DFT results

| compound | symmetry | system | functional | remark | result |
|---|---|---|---|---|---|
| diamond cubic silicon | Fd3̄m | Zn_Si-N_Si complex, net magnetization 1 μB (q = 0), 0 μB (q = -1) | HSE06 hybrid DFT | such values missed their lab check | 1D effective phonon energy ħΩ, charge 0, 0/-1 CCD 12 meV; lattice relaxation energy in charge state -1, starting from the relaxed structure of charge state 0 0.20 eV; electron–phonon coupling strength (Huang–Rhys factor) in charge state -1, from the geometry of charge state 0 14; 1D effective phonon energy ħΩ, charge -1, 0/-1 CCD 14 meV; 0 K emission peak width (FWHM) for capture of a CBM electron by the 0 charge state 0.12 eV |
| HZO | Pc | V_O-Y_Zr complex, at an O site coordinated by 1 Hf and 2 Zr (mean distance 2.11 Å), magnetic moment 1 μB in charge state +2 and 0 μB in charge state +1 | HISS | such values missed their lab check | 1D effective phonon energy ħΩ, charge +2, +2/+1 CCD 29 meV; lattice relaxation energy in charge state +1, starting from the relaxed structure of charge state +2 1.48 eV; electron–phonon coupling strength (Huang–Rhys factor) in charge state +1, from the geometry of charge state +2 42; 1D effective phonon energy ħΩ, charge +1, +2/+1 CCD 31 meV; 0 K emission peak width (FWHM) for capture of a CBM electron by the +2 charge state 0.57 eV |